Compound; Space group; Case; Functional; Remark; Result
tetragonal ThSiS; I4/mmm; silicon-site aluminum, sublattice concentration 1/10; r²SCAN; doubtful; D(E) averaged from about 0.4 eV below to about 0.4 eV above EF 0.228 states/eV per atom
tetragonal W2Ge3; I4/mmm; neutral missing tungsten atom, simulation box of 25 atoms; SCAN; -; D(E) averaged from about 0.4 eV below to about 0.4 eV above EF 0.524 states/eV per atom
NbTeSe; -; nanosheet; LDA; doubtful; D(E) averaged from about 0.4 eV below to about 0.4 eV above EF 0.642 states/eV per atom
monoclinic Sn4Si3Ge5; Cm; -; r²SCAN; -; D(E) averaged from about 0.4 eV below to about 0.4 eV above EF 0.042 states/eV per atom
cubic YCu2Er; Fm-3m; -; r²SCAN; -; "D(E) averaged from about 0.4 eV below to about 0.4 eV above EF 0.938 states/eV per atom; degree of spin polarisation around EF -39.39 %; maximum site-projected spin moment 2.863 μB"
scheelite-type YCrO4; -; yttrium-site lanthanum, sublattice concentration 1/4; PBE; -; "D(E) averaged from about 0.4 eV below to about 0.4 eV above EF 0.344 states/eV per atom; degree of spin polarisation around EF 98.59 %; net spin magnetic moment per cell 4 μB; maximum site-projected spin moment 0.780 μB"
tetragonal LiFeP; P4/nmm; neutral missing lithium atom, simulation box of 24 atoms; PBEsol; -; D(E) averaged from about 0.4 eV below to about 0.4 eV above EF 0.710 states/eV per atom
Zn2La; Fd-3m; neutral C interstitial, 24-atom cell; PBE; -; D(E) averaged from about 0.4 eV below to about 0.4 eV above EF 0.630 states/eV per atom